First-principles data

According to optB88-vdW, F6FrPt in R-3m has a density of states within about 0.4 eV of the Fermi energy of 0.984 states/eV per atom.
According to PET-OMAD-S (machine-learned potential), ordered Hg0.5Zn0.5Te in I-42d has a minimum optical phonon frequency ω_min at the Γ point (imaginary modes negative) of 25.07 cm-1.
According to DFT (PBEsol), In2Ga4P3Sb3 in P3m1 has a VRH shear modulus G of 29.73 GPa, an isotropic Young's modulus in the Voigt–Reuss–Hill (VRH) scheme of 76.20 GPa, a C11 of 98.89 GPa, a C12 of 38.86 GPa, a C13 of 32.44 GPa and a C33 of 118.5 GPa.
At the HSE12+SOC level, CaF2-type nickel disilicide shows a density of states within about 0.2 eV of the Fermi energy of 0.217 states/eV per atom and an avg. Fermi velocity v_F of 7.941 10⁵ m/s.
According to RPA@r2SCAN, CaAlSnH in P3m1 has a heat of formation of -0.41 eV/atom.
According to DFT (PBEsol), Ba2ZrPbO6 in I4/m has a crystallographic density D_x of 7.401 g/cc, an average distance from each atom to its closest neighbor of 2.229 Å, a unit-cell edge length a of 5.943 Å, a lattice parameter c of 8.500 Å and a mean distance between the lead site and the 6 closest atoms of 2.168 Å.
According to DFT (PBEsol), ordered BaMg1.5Zn0.5 in R-3m has a cell volume per atom of 30.2 Å³/atom.
According to r2SCAN meta-GGA, CrB-type scandium monosilicide in Cmcm has a cell volume per atom of 18.1 Å³/atom.
At the r2SCAN meta-GGA level, Cs5HBr4 in C2/m shows a cell volume per atom of 46.0 Å³/atom.
At the r2SCAN meta-GGA level, AuClF2Rb in C2/m shows an average bond length from Rb to its 9 closest atoms of 3.144 Å.
According to vdW-DF2, GaNiRuZn in F-43m (remark: without LO-TO splitting) has a highest phonon wavenumber at q = 0 (without LO–TO splitting) of 188 cm-1.
At the PET-OMAD-S (machine-learned potential) level, scandium sesquitelluride in R-3c shows a C44 of 31.42 GPa, a maximum zone-centre vibrational frequency of the computational cell of 264.0 cm-1, a Poisson's ratio (Voigt–Reuss–Hill average) of 0.276, a longitudinal sound speed in the polycrystalline material of 3.818 km/s, a transverse sound velocity v_t of the polycrystalline aggregate of 2.124 km/s and a Debye temperature Θ_D from the average sound velocity of 228.5 K.
At the DFT (PBEsol) level, AgCl6Cs2Tl in Fm-3m shows a maximum zone-centre vibrational frequency of the computational cell of 227.5 cm-1.
According to HSE06 hybrid DFT, CoNi2 in I4/mmm (+1% (001) biaxial strain) has a magnetic moment per atom of 1.14 μ_B/atom.
According to DFT (PBEsol), MgNa2Se4Zr in P2/m has an incompressibility of 44 GPa.
According to DFT (PBEsol), MoNb in Cmmm has a density of states within about 0.2 eV of the Fermi energy of 0.602 states/eV per atom, an avg. Fermi velocity v_F of 7.839 10⁵ m/s, a polarization-averaged intraband plasma energy of 8.306 eV and a direction-averaged ρλ of 6.329 10⁻¹⁶ Ω m².
At the optPBE-vdW level, CsNaO4Os in I-4 shows a minimum optical phonon frequency ω_min at the Γ point (imaginary modes negative) of 70.89 cm-1.
According to WC, GaTaV2 in P4/mmm has a heat of formation of -0.17 eV/atom.
At the DD-RSH-CAM level, mercuric cyanamide in P21/c (+1.2% axial strain in the [001] direction) shows a calculated direct gap E_g,dir of 4.273 eV.
At the PET-OMat-S (machine-learned potential) level, Cd2GaKSe4 in I-4 shows a cell volume per atom of 31.3 Å³/atom.
According to DFT (PBEsol), AlNaTe2 in R-3m (remark: doubtful) has a static dielectric constant of 17.1.
At the vdW-DF-cx level, BInSb2 in P-4m2 (-1% axial strain in the [100] direction) shows a density of states within about 0.2 eV of the Fermi energy of 0.113 states/eV per atom, a ΔE vs. the undeformed cell of 0.565 meV atom⁻¹ and a σ (uniaxial, tension positive) of -0.625 GPa.
At the r2SCAN meta-GGA level, N3Y2Zr in I4/mmm shows a cell volume per atom of 13.7 Å³/atom.
According to DFT (PBEsol), BrCl3CsInRb2 in Pm (remark: doubtful: the cell and its end members may not have kept one structure) has a ΔE_mix vs. P2/m CsRb2InBr4 and P2/m CsRb2InCl4 of 5.604 meV atom⁻¹.